Computed values

PW6B95-D3(BJ)//ωB97X-D3(BJ) gives the reactant complex of the gas-phase oxidative addition Rh(C2H4)(acac) + N2H4 → Rh(C2H4)(acac)(NH2)2 (singlet; acac: acetylacetonate) (remark: not checked against measurements) an enthalpy at 298 K relative to the separated reactants of -149.2 kJ/mol.
CCSD(T)//ωB97X-D3(BJ) predicts that the gas-phase ligand exchange PtF6 + Al(CH3)2Cl → PtClF5 + Al(CH3)2F (remark: not checked against measurements; strong spin-orbit coupling is left out) has a reaction enthalpy at 298 K of -106.7 kJ/mol.
ωB97M-V//ωB97X-D3(BJ) predicts that the gas-phase dissociation CrCp(NH2)⁺ → CrCp⁺ + NH2 (remark: not checked against measurements) has a dissociation energy at 0 K of 3.34 eV.
ωB97M-V/SMD//B3LYP-D4 gives the H3O⁺-assisted cleavage of the Si–N bond of Si(NH2)3-NHSi(OH)3 (a Si3N4 model cluster) by HF in water (3 extra explicit H2O, [preassociated etchant] = 1 M, associative mechanism) (remark: this method missed its lab check) a Gibbs energy of the product complex relative to the separated reactants (25 °C) of -199.5 kJ/mol.
r²SCAN+rVV10 gives the band of the C-C stretch of CH bonded to two C and Pt (mixed with the bend of CH bonded to two C and Pt; the 2nd highest in wavenumber of 3 such; 2 modes per cell) at the reacting site after the step Pt(MeCp)Me3 → Pt(MeCp)Me2* + Me* on Ru(0001), with a quarter layer of O in hcp hollows (2×2) (1.0 nm² cell) (remark: such values missed their lab check in r2SCAN+rVV10; the product may have lower forms) a harmonic wavenumber (intensity-weighted mean) of 1361 cm-1 and a harmonic wavenumber with D in place of H of 1330 cm-1.
LC-ωPBE-D3(BJ)/SMD//B3LYP-D4 gives the Ge-Ge bond-breaking step in germanium etching by aqueous F⁻ (cluster model Ge(GeH3)(OH)F-GeH3) (3 additional explicit H₂O, etchant at 1 mol L⁻¹, associative reaction path) (remark: this method missed its lab check) a Gibbs energy of the reactant complex relative to the separated reactants (25 °C) of 29.5 kJ/mol, a Gibbs energy of the first transition state relative to the separated reactants (Ge-F forms, 25 °C) of 29.5 kJ/mol, a Gibbs energy of the first intermediate relative to the separated reactants (adduct, 25 °C) of 23.1 kJ/mol, a Gibbs energy of the second transition state relative to the separated reactants (Ge-O forms and Ge-Ge breaks, 25 °C) of 149.3 kJ/mol, a Gibbs energy of the second intermediate relative to the separated reactants (with the bond broken and a new group on the center, 25 °C) of 129.2 kJ/mol and a Gibbs energy of the third transition state relative to the separated reactants (H transfer, 25 °C) of 131.5 kJ/mol.
LAK on r²SCAN geometries predicts that a Zn atom (neighbours O at 1.92, 1.93 and 1.95 Å; nearest metal In at 2.86 Å; 1.81 Å from the defect) at an O vacancy with one H 2.4 Å away (charge 0; as H on metal; the missing O was bonded to 2 In and 1 Zn; the metals nearest to the vacant site are In at 1.8 Å, Zn at 1.8 Å, In at 2.4 Å, In at 3.1 Å and Zn at 3.7 Å) in amorphous In-Zn oxide (In:Zn = 1:2) (remark: not checked against measurements; a learned potential made the glass; the isotropic part lacks core polarization; this form is never the stable one in HSE06) has an isotropic ⁶⁷Zn hyperfine coupling of 96.0 MHz, a principal ⁶⁷Zn hyperfine value (smallest in size) of 84.0 MHz, a principal ⁶⁷Zn hyperfine value (middle in size) of 88.0 MHz and a principal ⁶⁷Zn hyperfine value (largest in size) of 116 MHz.
r²SCAN+rVV10 gives a C atom (in C7H17HfN2O2; bonded to H and 2 O) of the adsorbed product of the step O-Hf(NEtMe)3* + HCOOH → O-Hf(NEtMe)2(O2CH)* + HNEtMe (earlier: Hf(NEtMe)4 binds at O-H and loses NEtMe as HNEtMe) on silanol-terminated SiO2 (α-cristobalite, (101) face) with 4.9 single ≡Si–OH sites per nm² (surface coverage 0.61 nm⁻²) (remark: the product may have lower forms) a bond length C-H of 1.10 Å, a shortest bond length C-O of 1.26 Å, a longest bond length C-O of 1.27 Å and a height above the adsorbate-free surface's top heavy atom of 2.3 Å.
HSE06 on r²SCAN+rVV10 geometries gives a bilayer of GaSe-type GaInS2 (S-In-Ga-S from the bottom) on SnSe2 in AbC BaaB stacking (site order bottom to top, uppercase = anion, coherently strained layers) (remark: not checked against measurements) a computed band gap of 1.37 eV.
r²SCAN on r²SCAN+rVV10 geometries gives reacted SiF4 (split into F3Si (on Hf and O) and F (on Hf)) on (001) facet of monoclinic-phase HfO2, fluorinated to 7.6 bridging F per nm² (surface coverage 0.95 nm⁻²) (remark: one of several forms of this termination; the surface is metastable, as it has a lower form; other products may be lower) a shift of the vacuum level by the adsorbate (relative to the adsorbate-free surface) of 0.28 eV.
r²SCAN molecular dynamics gives one impact of a neutral 25 eV He atom on clean W(100) surface (normal impact, aim point at in-plane distances of 1.81 and 1.89 Å from two outermost-layer W atoms, sample at 0 K, depths referenced to the topmost host atom, negative outward) (remark: the total energy wasn't well conserved; one trajectory, not a mean) a kinetic energy of the projectile (at 12.2 fs) of 16.38 eV, a kinetic energy of the projectile (at 14.5 fs) of 16.43 eV, a kinetic energy of the projectile (at 24.6 fs) of 0.74 eV, a kinetic energy of the projectile (at 38.6 fs) of 13.85 eV, a kinetic energy of the projectile (at 75.2 fs) of 6.30 eV and a kinetic energy of the projectile (at 122.8 fs) of 1.81 eV.
r²SCAN on HSE06 geometries predicts that the complex formed by a substitutional Mg impurity at the Al site and a substitutional C impurity at the Al site in sapphire (Al2O3) (charge +3, spin 3/2, about C1 symmetry, nucleus: O with 4 Al at 1.88 to 2.07 Å, 4.46 Å from the atom with the most spin) (remark: the ground state is unsure; in a test radical the isotropic part was over 25% off the all-electron value) has an isotropic ¹⁷O hyperfine coupling a of -13.3 MHz and an axial ¹⁷O hyperfine coupling b (A∥ = a + 2b) of -13.5 MHz.
harmonic transition-state theory on optB88-vdW//rev-vdW-DF2 predicts that the reaction Al(C2H5)3* → Al(C2H5)2* + C2H5* on Al-terminated γ-TiAl(110) precovered with 8.8 CH3 per nm² (cell cross-section 1.37 nm^2) (remark: the same calculation in rev-vdW-DF2 missed its lab check on clean surfaces' barriers; the layer has a lower arrangement that the search missed; the surface itself rearranges; the search may have missed a lower arrangement of the layer; may include a further rebuilding of the surface; the layer is metastable; may be too fast, as any rise to the separated fragments isn't counted) has a log10 of the reaction probability per collision from the gas (300 °C, if the layer doesn't block it) of -15.8.
PBEsol on rescaled r²SCAN geometries gives a single H atom inserted into amorphous Ta75Si25 (one cell, deepest site, neighbors: Ta (1.99 Å), Ta (2.02 Å), Ta (2.07 Å), Ta (2.11 Å), ZPE excluded) (remark: the same calculation in r2SCAN missed its lab check on diffusion barriers; a learned potential made the glass) a solution energy at the most stable site (per atom, from H2 gas) of -0.63 eV.
PBEsol on r²SCAN+rVV10 geometries predicts that Sn-substituted perovskite SrZrO3 (2 Sn on Zr sites per 8 formula units) (single SQS, zero stress, space group P21/m, pseudocubic axes a ≤ b ≤ c) (remark: not checked against measurements) has a mean Born effective charge of Sr along a of 2.46 e, a mean Born effective charge of Sr along b of 2.53 e, a mean Born effective charge of Sr along c of 2.52 e, a mean Born effective charge of Sn along a of 4.38 e, a mean Born effective charge of Sn along b of 4.54 e and a mean Born effective charge of Sn along c of 4.61 e.
r2SCAN meta-GGA gives interstitial Mn in ordered AlSb0.125As0.875 in F-43m (ordered phase of the alloy) (remark: a lower state may be missing) a unpaired electrons (charge +2) of 5, a unpaired electrons (charge +1) of 4, a unpaired electrons (charge 0) of 3, a local moment on the Mn atom (charge +2, in its PAW sphere) of 4.07 μB, a local moment on the Mn atom (charge +1, in its PAW sphere) of 3.76 μB and a local moment on the Mn atom (charge 0, in its PAW sphere) of 3.40 μB.
HSE06 hybrid DFT predicts that W on Hf's site next to Y on Zr's site in HfZrO4 in Pc (an ordered alloy, in its lowest form at each charge) (remark: the supercell may bias an open shell's anisotropy; not checked against measurements) has a change in formation energy at a hydrostatic volume change of -1.5% (charge -1, Fermi level at the valence band top) of 86 meV, a change in formation energy at a hydrostatic volume change of +1.5% (charge -1, Fermi level at the valence band top) of -75 meV, a change in formation energy at -2% biaxial strain in the (001) plane (charge -1, Fermi level at the valence band top) of 111 meV, a change in formation energy at +2% biaxial strain in the (001) plane (charge -1, Fermi level at the valence band top) of -93 meV, a change in formation energy at -1% strain under uniaxial stress along [100] (charge -1, Fermi level at the valence band top) of -16 meV and a change in formation energy at +1% strain under uniaxial stress along [100] (charge -1, Fermi level at the valence band top) of 14 meV.
r²SCAN ΔSCF on r²SCAN+rVV10 geometries predicts that a C atom (bonded to 3 H and C; 2.7 Å above the adsorbate-free surface's top heavy atom) of intact adsorbed W(NtBu)2(NMe2)2 on bare (001) surface of C54-TiSi2 (surface coverage 0.64 nm⁻²) (remark: its lab check passed, but had no case like this; the thin slab distorts; the surface is metastable, as it has a lower form; partly dissociated, with a bond stretched by over 18%; a bond of the surface opens) has a core-level C 1s binding energy (from the Fermi level, calibrated to one measured line) of 284.92 eV.
ωB97M-V//ωB97X-D3(BJ) predicts that the gas-phase dissociative ionization e⁻ + Y(NMe2)2(OH) → Y(NMe2)(OH) + NMe2⁺ (rearranged) + 2 e⁻ (remark: not checked against measurements) has a thermochemical threshold energy at 0 K of 9.29 eV.
rev-vdW-DF2//r²SCAN+rVV10 gives the reaction CH3* + H* → CH4(g) (recombinative desorption) at two top atoms that face each other across a trough (Al-CH3 and As-H) on otherwise adsorbate-free AlAs(110) (slab area 1.36 nm² per cell) (remark: not checked against measurements) a reaction energy (to the separated products) of -0.42 eV, a reaction energy (to the adsorbed products, before desorption) of -0.59 eV and a desorption energy of the gaseous product of 0.17 eV.
HSE06 (relaxed in HSE06) gives interstitial O in amorphous Ga-Zn oxide (Ga:Zn = 2:1) (mean over sites) (remark: a learned potential made the glass; not checked against measurements, and a related check on crystals missed) a transition level below conduction band (0/-1) of 1.28 eV, a transition level below conduction band (-1/-2) of 2.00 eV, a transition level above valence band (0/-2) of 1.46 eV, a transition level above valence band (0/-1) of 1.82 eV and a transition level above valence band (-1/-2) of 1.11 eV.
HISS gives V_Ga near the interface of pseudomorphic Al0.5Ga0.5N on GaN(0001) (depth 1.6 Å in Al0.5Ga0.5N from interface 1, GaN Ga-face (0001) contacting Al0.5Ga0.5N, bonded to 4 N) (remark: one site in one model; the same calculation in HSE06 missed its lab check) an effective correlation energy U (charge -1) of 0.50 eV and an effective correlation energy U (charge -2) of 0.48 eV.
PBEsol on HSE06 geometries predicts that interstitial H (charge -1; 5.4 Å into the amorphous Si3N4 from the interface at the N face (000-1) of Al0.25Ga0.75N; nearest its centre are H at 0.0 Å, Si at 1.4 Å and H at 1.7 Å) in a stack of Si3N4 on the polar faces of Al0.25Ga0.75N (remark: atoms' shifts narrowly missed their lab check; one small model of the interface; includes a wider rearrangement of the stack) has an initial-state Si 2p binding-energy shift caused by the defect (one atom 1.4 Å from the defect's centre) of -1.35 eV, an initial-state N 1s binding-energy shift caused by the defect (one atom 2.1 Å from the defect's centre) of -0.42 eV, an initial-state N 1s binding-energy shift caused by the defect (one atom 2.3 Å from the defect's centre) of -0.48 eV, an initial-state N 1s binding-energy shift caused by the defect (one atom 2.4 Å from the defect's centre) of -2.03 eV, an initial-state N 1s binding-energy shift caused by the defect (one atom 2.5 Å from the defect's centre, the lower in value of 2 sorts there) of -0.71 eV and an initial-state N 1s binding-energy shift caused by the defect (one atom 2.5 Å from the defect's centre, the higher in value of 2 sorts there) of -0.48 eV.
r²SCAN with half a core hole gives an O atom (of a hydroxyl; neighbours Ga at 1.89 Å (which has 4 O), Ga at 2.11 Å (5 O); H at 0.971 Å; 0.97 Å from the defect) at interstitial H (charge +1; as a hydroxyl; nearest metals Ga at 2.4 Å, Ga at 2.5 Å, Ga at 3.2 Å, Ga at 3.2 Å and In at 3.5 Å) in amorphous mixed oxide of indium, gallium and zinc in the atomic proportions 2:3:1 (1 eV broadening, energies calibrated against the measured ZnO peak) (remark: such values missed their lab check; a learned potential made the glass; includes a lasting rearrangement of the glass) an onset of the O K-edge absorption (where the cross-section reaches 0.25 Mb) of 534.56 eV, a centroid of the O K-edge absorption (over 528 to 548 eV) of 540.03 eV, a peak energy of the O K-edge absorption (1st of 2 peaks) of 537.1 eV and a peak energy of the O K-edge absorption (2nd of 2 peaks) of 539.0 eV.
HSE06 on r²SCAN geometries predicts that an O atom (bonded to 4 In; 3.11 Å from the defect) at interstitial H (charge -1; as H on metal; nearest metals Zn at 1.8 Å, In at 1.9 Å, Ga at 2.6 Å, Ga at 3.0 Å and In at 3.0 Å) in amorphous mixed oxide of indium, gallium and zinc in the atomic proportions 3:2:1 (remark: such values missed their lab check; a learned potential made the glass; usually not the lowest form at this charge) has a quadrupole coupling C_Q of ¹⁷O of 2.60 MHz.
ωB97M-V//ωB97X-D3(BJ) predicts that the gas-phase reaction Mo(N(CH3)2)4 + cyclo[NHSiH2NHSiH2] → Mo(cyclo[NSiH2NHSiH2])(N(CH3)2)3 + HN(CH3)2 (second reactant: a molecular model of a silazane ring of two Si; surface modeled: silicon nitride) (remark: not checked against measurements; a structure keeps a stray imaginary mode) has an activation enthalpy at 298 K (from separated reactants, singlet path) of 42.8 kJ/mol.
r2SCAN meta-GGA gives a Ga atom (bonded to 5 O; 2.43 Å from the defect) at an O vacancy (charge +2; the missing O was bonded to 1 In and 2 Ga; nearest metals In at 2.2 Å, Ga at 2.4 Å, Ga at 2.8 Å, Ga at 2.9 Å and Zn at 3.0 Å) in amorphous mixed oxide of indium, gallium and zinc in the atomic proportions 1:3:2 (remark: not checked against measurements; a learned potential made the glass; without the cell's charged background, about 0.2 eV higher per unit of positive charge; with the core hole its sign may differ) an initial-state Ga 1s binding-energy shift (relative to its element's mean in the defect-free film) of 0.21 eV and an initial-state Ga 1s binding-energy shift (relative to the same atom without the defect) of 0.27 eV.
binary-encounter-Bethe (BEB) theory on G0W0 levels//ωB97X-D3(BJ) predicts that gaseous ZrI3 (name: zirconium triiodide) (remark: not checked against measurements) has a peak total electron-impact ionization cross section of 21.5 Å² and an electron energy at the peak of the ionization cross section of 54 eV.
RPBE on rescaled r²SCAN geometries predicts that the Cl-O complex (substitutional Cl and off-center substitutional O on two Ni sites) in NiAl in Pm-3m (CsCl-type structure, 108-site supercell, pair separation 5.19 Å, lattice-site separation 4.05 Å, no shared host neighbors, O coordinated by 4 Al and 1 Ni) (remark: not checked against measurements; may include binding to the vacancy beside O; the interaction reaches far, so further shells and periodic images may matter) has a binding energy (positive if they attract) of 0.041 eV.
r2SCAN meta-GGA predicts that Ca at the Cu(111)/β-Si3N4(0001) coincidence interface (1 solute per 0.50 nm², 9:1 surface unit cell match, twist angle 0°, Si3N4 strain -0.3% and -0.3%) (remark: not checked against measurements; an idealized interface, with no sites tried inside the Si3N4; the conductor would break within itself first; the fracture surfaces are metastable) has a free-surface segregation energy from a substitutional site in bulk Cu (negative if bound) (solute on the Cu fracture surface) of -3.54 eV.
G0W0@ωB97X-D3(BJ)//ωB97X-D3(BJ) predicts that gaseous SnMe(OMe)3 (name: trimethoxo(methyl)tin) (remark: not checked against measurements) has a binding energy of occupied level 2 (counted from the highest, with levels of like energy grouped) of 10.9 eV, a binding energy of occupied level 3 (counted from the highest, with levels of like energy grouped) of 11.7 eV, a binding energy of occupied level 4 (counted from the highest, with levels of like energy grouped) of 12.5 eV, a binding energy of occupied level 5 (counted from the highest, with levels of like energy grouped) of 14.7 eV, a binding energy of occupied level 6 (counted from the highest, with levels of like energy grouped) of 15.0 eV and a binding energy of occupied level 7 (counted from the highest, with levels of like energy grouped) of 15.4 eV.
r²SCAN+rVV10 predicts that the reaction Ge-H* + AlMe2(OiPr) → Ge-Me* + AlHMe(OiPr) (ligand's swap with surface hydrogen) on H-terminated Ge(100)-(2×1) with one H per dimer atom (periodic surface cell, 1.28 nm²) (remark: not checked against measurements) has an activation barrier (from the adsorbed state) of 1.11 eV, a transition-state energy (relative to the separated reactants) of 0.50 eV, a reverse barrier (from the adsorbed products) of 0.89 eV and an overall barrier (largest rise from any state to a later one, desorption included) of 1.11 eV.